Computed values

Q: What does ωB97X-V give for the reactant complex of the gas-phase protolysis ReCl5 + HCOOH → Re(HCOO)Cl4 + HCl (triplet)?
A: The Re-Cl distance (bond that the reaction breaks) is 2.40 Å, the Re-Cl Mayer bond order (bond that the reaction breaks) is 0.80, the H-O distance (bond that the reaction breaks) is 1.01 Å, the H-O Mayer bond order (bond that the reaction breaks) is 0.84, the Re-O distance (bond that the reaction forms) is 2.19 Å and the Re-O Mayer bond order (bond that the reaction forms) is 0.37.